{"formula": "a-HfO2 slab with 6.7 surface OH per nm²", "case": "reaction O-H* + IMe → O* and (IMe·H)* (IMe = 1,3-dimethylimidazol-2-ylidene), supercell area 1.19 nm², p_gas = 10 Pa", "xc": "transition-state theory on ωB97M-V//r2SCAN+rVV10", "remark": "r2SCAN+rVV10 missed its lab check on sticking probabilities; no saddle was found; one patch of a glass that a learned potential made; the product can fall back, so it assumes a further step that takes 1 s", "log10 of the net rate per site in s⁻¹, ignoring competing reactions (150 °C)": -4.4, "log10 of the net rate per site in s⁻¹, ignoring competing reactions (250 °C)": -3.5, "log10 of the net rate per site in s⁻¹, ignoring competing reactions (350 °C)": -3.3, "log10 of the net rate per site in s⁻¹, ignoring competing reactions (450 °C)": -4.5}
{"formula": "polar o-Hf0.5Zr0.5O2 with 6.25% of the cations replaced by Al and 1.56% of the O sites left vacant as compensation", "case": "(001) film, -3% biaxial strain, Hf15Zr15Al2O63 SQS cell, homogeneous polarization switching via Pbcm with O crossing the cation planes", "xc": "PBEsol", "remark": "the same calculation in r2SCAN+rVV10 missed its lab check; real films switch at far lower fields", "intrinsic coercive field from the path's steepest slope (forward) [MV/cm]": 15.3, "intrinsic coercive field from the path's steepest slope (backward) [MV/cm]": 11.8}
{"formula": "gaseous YCl2", "case": "name: yttrium dichloride", "xc": "ωB97X-D3(BJ)", "Hirshfeld charge on the Y atom [e]": 0.60, "Hirshfeld charge on each Cl atom [e]": -0.30, "Hirshfeld spin population on the Y atom": 0.96, "Hirshfeld spin population on each Cl atom": 0.02}
{"formula": "amorphous oxide with a metal composition of In:Ga:Zn = 10:1:1", "case": "In atom (bonded to 6 O at 2.05 to 2.27 Å), melt-quench model no. 2, without defects", "xc": "r2SCAN with semicore states", "remark": "such values missed their lab check, which had only other elements; a learned potential made the glass", "quadrupole coupling C_Q of ¹¹⁵In [MHz]": 111}
{"formula": "heavily doped InAs (F-43m) with 3.12% substitution of In by Si ([Si] = 5.6×10²⁰ cm⁻³)", "case": "periodic impurity array (q = 0), undoped r2SCAN+rVV10 latt. params., w/o SOC", "xc": "r2SCAN", "remark": "the same calculation in HSE06 missed its lab check; the sampled k-points may miss some valleys", "optical effective mass of the electrons [m_e]": 0.246, "unscreened plasma energy [eV]": 1.76}
{"formula": "HCO_ads → CH_ads + O_ads on aluminum-terminated RuAl(100)", "xc": "optB88-vdW//rev-vdW-DF2", "remark": "not checked against measurements", "reaction energy (each species adsorbed separately) [eV]": -0.51}
{"formula": "w-Al0.67Sc0.33N with 12.5% Hf and 4.17% compensating vacancies on the cation sublattice", "case": "fully relaxed, single Al24Sc16Hf6N48 SQS", "xc": "PBEsol", "remark": "the same calculation in r2SCAN+rVV10 missed its lab check", "optical permittivity perpendicular to c": 5.86, "optical permittivity along c": 6.41}
{"formula": "gaseous Si(NHMe)(NMe2)3", "xc": "PBE0-D3(BJ)", "dipole moment [D]": 0.45, "HOMO energy [eV]": -5.87, "theoretical HOMO-LUMO gap [eV]": 5.62, "zero-point energy [kJ/mol]": 798.2, "standard entropy at 298 K [J/(mol K)]": 554, "harmonic wavenumber of the strongest infrared band [cm-1]": 2968}
{"formula": "free-standing α-PbO2-type (Pbcn) TiO2(110) slab with 5 cation layers", "case": "Miller indices referred to a 4.5 × 5.5 × 4.9 Å cell, clean surface", "xc": "r2SCAN+rVV10", "remark": "not checked against measurements", "surface energy (mean of both faces) [J/m²]": 1.41, "magnitude of the difference between its faces' vacuum levels [eV]": 0.02}
{"formula": "Cu(111) (clean surface)", "case": "reaction Hf(NMe2)4 → Hf(NMe2)3* + NMe2* (Hf(NMe2)4 = tetrakis(dimethylamido)hafnium) at a full inhibitor layer of pivalic acid (bound by tBuCOOH → C5H9O2* + ½ H2; 3.4 per nm²), cell footprint 1.48 nm²", "xc": "r2SCAN+rVV10", "remark": "not checked against measurements; a higher saddle may lie on the way; an unconfirmed saddle; the inhibitors move aside, over an unknown barrier", "transition-state energy (relative to the separated reactants) [eV]": 1.74, "activation barrier (from the adsorbed state) [eV]": 2.36}
{"formula": "perovskite-type BaTiO3 in which hafnium replaces 4 of the titanium atoms in 8 formula units", "case": "one quasi-random cell, stress-free, space group Cc, pseudocubic axes a ≤ b ≤ c, single domain at 0 K and fixed strain", "xc": "r2SCAN+rVV10 with PBEsol's Born charges and ε∞", "remark": "this method missed its lab check; the cell is polar, so this may be a frozen ferroelectric's response", "lowest principal static permittivity": 47.2, "middle principal static permittivity": 51.1, "highest principal static permittivity": 51.6}
{"formula": "Ru(0001) with 1.0 F per nm² on its terrace", "case": "etch step *RuF4 + *F → RuF5(g) (the Ru is an adatom, and takes F from the terrace), 1.01 nm² cell", "xc": "r2SCAN+rVV10", "remark": "not checked against measurements; other bonds change too", "activation barrier [eV]": 0.73, "reverse barrier (from the adsorbed products) [eV]": 0.75}